DFT results

We ran PBEsol on a Na_Zr center in HfZrAsP (space group P63mc, hexagonal) (on 1 of 8 sublattice sites) and found that its density of states within about 0.4 eV of the Fermi level is 0.332 states/eV per atom.

We ran HSE06 on a neutral Au_V center (site 2 of 3) in intermetallic V5Au (space group Cmmm, orthorhombic) (supercell size: 24 atoms) and found that its density of states within about 0.4 eV of the Fermi level is 0.686 states/eV per atom.